Within r²SCAN+U, Bi₂Lu₂Te₂O₉Cl₂ [P1, triclinic] is found to have a bulk modulus of 51 GPa. Al₂LiSiB₃O₁₀ [P-1, triclinic] was studied in r²SCAN, where its bulk modulus equals 183 GPa. Within r²SCAN, FeNiPt intermetallic [Imm2, orthorhombic] is found to have a bulk modulus of 216 GPa. Y3NiSn3 [C2/m] was studied in r²SCAN, where its bulk modulus equals 78 GPa.